Calculated properties

crystal, case, functional, remark, result
"atomic H adsorbed on Cu(100), with half a layer of Cl in fourfold hollows (c(2×2))", 0.99/nm² coverage, vdW-DF2, -, closest bonding distance of adsorbate H to surface Cu 1.85 Å
gas-phase dissociative ionization e⁻ + SiMe2(nBu) → SiMe2 + nBu⁺ (rearranged) + 2 e⁻, -, CCSD(T)//ωB97X-D3(BJ), not checked against measurements, thermodynamic threshold (T = 0 K) 9.66 eV
rutile TiO2 with 1 Al for Ti and 1 P for Ti in 8 formula units, "lowest arrangement found, stress-free, space group P1, the ideal rutile cell's axes a ≤ b", DFT (LDA), "the same calculation in r2SCAN+rVV10 missed its lab check; the cell is polar, so this may be a frozen ferroelectric's response; undoped rutile TiO2 comes out much too soft", a-axis soft-mode frequency 103 cm-1; soft-mode frequency along the b axis 137 cm-1; soft-mode frequency (E ∥ c) 153 cm-1; a-axis soft-mode contribution normalized to the a-axis ionic dielectric constant 0.11; proportion of the ionic dielectric response along b arising from the soft phonon 0.13; Δε_soft/ε_ion along c 0.20
(001)-oriented monoclinic HfO2 after surface hydroxylation (7.6 × 10¹⁴ OH/cm² in bridging sites), surface Hf atom (bonded to 7 O; 1.5 Å below the surface's top heavy atom; one of 4 alike), PBEsol ΔSCF on r²SCAN+rVV10 geometries, "its lab check passed, but had no case like this; its calibration, in a metal, may not carry over; less sure for a transition metal in a compound", binding energy E_b of the hafnium 4f7/2 level with respect to the vacuum level on a scale anchored to one measured peak 21.16 eV
missing O atom near the interface of amorphous HfO2 with amorphous Al2O3, "with the Fermi level at the a-HfO2 VBM and O2 molecules as reference state, 0.5 Å into a-HfO2 from interface 2, bonds to 1 aluminum and 3 hafnium", DFT (r2SCAN), one site in one model; not converged with the cell's size; not checked against measurements, E_f (q = -2) 13.38 eV
"loss of one H atom from adsorbed HCOOH to the Rh(111) surface, leaving HCOO* and H*, at a CO precoverage of 9.9 per nm²", slab cell with a surface area of 1.01 nm², optB88-vdW//rev-vdW-DF2, "the same calculation in rev-vdW-DF2 missed its lab check on clean surfaces' barriers; the barrier may be too high, as the path starts above the reactants' lowest state", activation barrier relative to the adsorbed reactant 0.98 eV; reverse activation barrier from the separately adsorbed products 0.69 eV
pristine Si(001)(2×1), "band of the bend of SiH bonded to three Si (2 modes per cell) at the reacting site after the step SiH3Cl(g) → SiH2Cl* + H* (at the two atoms of one dimer (bare Si and bare Si)), 2.4 nm² per periodic cell", rev-vdW-DF2, not checked against measurements; the product may have lower forms, per-cell infrared absorption intensity for light polarized normal to the surface 0.3 km/mol
Ru on W(110)-supported pseudomorphic bilayer Pd (one adatom), -, transition-state theory on r²SCAN+rVV10, "not checked against measurements; the adatom is metastable, as it's lower once it enters or rearranges the surface; the added element's arrangement is assumed", "rate constant k_hop(25 °C) per path, easiest direction 0.060 s⁻¹; rate constant k_hop(100 °C) per path, easiest direction 35 s⁻¹; rate constant k_hop(250 °C) per path, easiest direction 49000 s⁻¹; rate constant k_hop(400 °C) per path, easiest direction 2.8e+06 s⁻¹"
a-SiO2 (4.1 OH/nm²), "band of the C-C stretch of CH3 bonded to C (mixed with the N-C stretch of CH3 bonded to N; one mode per cell) at the reacting site before the step O-H* + O-Hf(NEtMe)3* → (O)2Hf(NEtMe)2* + HNEtMe (earlier: Hf(NEtMe)4 binds at O-H and loses NEtMe as HNEtMe), 1.5 nm² per periodic cell", r²SCAN+rVV10, "not checked against measurements; one small patch, and a learned potential made the glass", per-cell infrared absorption intensity for light polarized normal to the surface 2.6 km/mol
the gas-phase dissociation V(NMe2) → V + NMe2, -, B2GP-PLYP-D3(BJ)//ωB97X-D3(BJ), not checked against measurements; a ground state's spin is unsure, ΔE_diss(0 K) 2.81 eV
solid phase of BF3, "P-1 phase, molecular solid, 8 formula units in each primitive cell", r²SCAN+rVV10//rev-vdW-DF2, the same calculation in rev-vdW-DF2 missed its lab check on differences between like compounds, "ΔE_sub (static, no vibrations) 37.1 kJ mol⁻¹; ΔH_sub(298 K) 32.4 kJ mol⁻¹"
amorphous In-Ga-Zn oxide (In:Ga:Zn = 1:2:1), "In atom (bonded to 5 O and 1 H; to 6 O without the defect; 2.00 Å from the defect) at an O vacancy holding two H (charge 0; as two H on metals; the missing O was bonded to 3 In; nearest metals In at 2.1 Å, In at 2.1 Å, In at 2.1 Å, Ga at 3.2 Å and Zn at 3.7 Å)", HSE06 on r²SCAN geometries, "such values missed their lab check, which had only other elements; a learned potential made the glass", ¹¹⁵In quadrupolar coupling constant C_Q 193 MHz
the reaction Al(N(CH3)2)Cl2* → Al(N(CH3)2)Cl* + Cl* on Al/Co-terminated CoAl(110), -, RPBE//rev-vdW-DF2, this method puts whole depositions too far uphill, energy of reaction with all species adsorbed separately -0.28 eV
freestanding AlN thin film with (10-10) orientation and 7 cation layers derived from the wurtzite structure (P63mc), bare surfaces, r²SCAN+rVV10, not checked against measurements, mean nearest-neighbor cation–anion distance in cation layer 1 from the surface (two-face average) 1.840 Å; mean nearest-neighbor cation–anion distance in cation layer 2 from the surface (two-face average) 1.888 Å; mean nearest-neighbor cation–anion distance in cation layer 3 from the surface (two-face average) 1.888 Å; mean nearest-neighbor cation–anion distance in cation layer 4 from the surface (two-face average) 1.888 Å
gaseous Zr(NMe2)4, name: tetrakis(dimethylamido)zirconium (TDMAZ), binary-encounter-Bethe (BEB) theory on Hartree-Fock orbitals with an ωB97M-V threshold, not checked against measurements; Hartree-Fock's electronic state may differ from DFT's, peak total electron-impact ionisation cross-section 35.9 Å²; energy of the electron-impact ionisation cross-section maximum 76 eV
a free-standing (010) film of 5 cation layers cut from polar orthorhombic (Pca21) ZrO2, "polar axis c, bare", HSE06 on r²SCAN+rVV10 geometries, this method missed its lab check; it may have no barrier to the lower form; only metastable; the k-mesh can miss a band edge, ionisation potential from the bulk valence band maximum at the higher-vacuum-level face 8.43 eV; bulk-based ionization potential (IP) of the surface with lower E_vac 8.38 eV
gas-phase dissociative ionization e⁻ + Mg(OH)(OMe) → Mg(OMe)⁺ + OH + 2 e⁻, -, B2GP-PLYP-D3(BJ)//ωB97X-D3(BJ), not checked against measurements, thermodynamic threshold (T = 0 K) 11.99 eV
zinc-blende GeSi, "point defect Mg_Ge, ordered approximant, net defect charge -2 e, 1×10²⁶ defects/m³, e-ph scattering omitted", HSE06 (partly with r²SCAN force constants) + T-matrix and Boltzmann transport, "the same calculation in r2SCAN missed its lab check on dopants that give free carriers; the change in the bonds probably reaches beyond the atoms calculated; the real, disordered material conducts heat much less well", lattice contribution to thermal conductivity at 300 K including boundary scattering with L_b = 20 nm 7.96 W m⁻¹ K⁻¹; lattice contribution to thermal conductivity at 300 K including boundary scattering with L_b = 100 nm 16.5 W m⁻¹ K⁻¹; lattice contribution to thermal conductivity at 300 K including boundary scattering with L_b = 1000 nm 30.6 W m⁻¹ K⁻¹
one Ga atom filling a single Si vacancy 4.9 Å beneath the Ni/Si-terminated (111) facet of NiSi, indices refer to a cell with b < a < c, rev-vdW-DF2, -, vertical offset of Ga above the highest atoms of the clean substrate -4.89 Å; off-site relaxation distance of gallium 0.06 Å; Ga–Ni NN distance 2.37 Å; Ga–Si NN distance 2.70 Å; Bader charge on Ga 0.40 e; largest atomic displacement in the host lattice 0.13 Å
CHCHCHCHCHCHCHC on Al-terminated θ-CuAl2(001), -, rev-vdW-DF2, -, net charge of the adsorbed species by Bader analysis -4.53 e; ΔΦ_ads at an area of 1.46 nm² per adsorbate 0.14 eV; highest harmonic vibrational frequency of the adsorbate 3014 cm-1
the reaction MoO(Cp)* → Mo(Cp)* + O* on Mo(110), -, RPBE//rev-vdW-DF2, "the barrier may be too low, as DFT didn't follow the whole path", activation barrier relative to the adsorbed reactant 0.68 eV
gaseous TiO(OH), name: hydroxooxotitanium, ωB97X-D3(BJ), -, min. Ti-O distance (centre to ligand) 1.627 Å; longest centre–ligand distance r_max(Ti–O) 1.878 Å; ∠O–Ti–O 136 deg
Sn-site S in free-standing 1T-SnS2 single layer, -, r²SCAN+rVV10, one charge is never the lowest in HSE06 (negative U); such values missed their lab check, E(2+/1+) - E_VBM 0.18 eV; E_CBM - E(2+/1+) 1.78 eV; ε(+2/+1) − E_vac -6.94 eV; E(1+/0) - E_VBM -0.11 eV; E_CBM - E(1+/0) 2.07 eV; ε(+1/0) − E_vac -7.23 eV
the reaction RuO2* → RuO* + O* on Al-terminated RuAl(100) precovered with 20.5 O per nm², 1.07 nm² cell, harmonic transition-state theory on r²SCAN+rVV10//rev-vdW-DF2, "the same calculation in rev-vdW-DF2 missed its lab check on clean surfaces' barriers; the surface itself rearranges; the layer rearranges into a higher form than its reference, and a lower one may exist; an adsorbed state may be short-lived; the layer has a lower arrangement that the search missed; may include a further rebuilding of the surface; no saddle, and the path may rise further", "lg(k_fwd/s⁻¹) at 200 °C -10.3; lg(k_fwd/s⁻¹) at 300 °C -6.3; lg(k_fwd/s⁻¹) at 400 °C -3.5; log10 k_b (s⁻¹ per site, unit coverages) at 300 °C -47.8"